Q: What does DFT-r2SCAN give for the (110) surface of Fe5Co4Ge in C2/m?
A: The work function is 4.46 eV.

Q: What does DFT-r2SCAN give for the Sr₃Ag₆Cd₅(011) surface in No. 71?
A: The work function is 3.42 eV.

Task: estimate the DFT-r2SCAN result for the CsPt₂P₂(110) surface in No. 12.
Answer: work function 4.00 eV

Q: What does DFT-r2SCAN give for the CaCuSi₂(100) surface in No. 63?
A: The work function is 3.60 eV.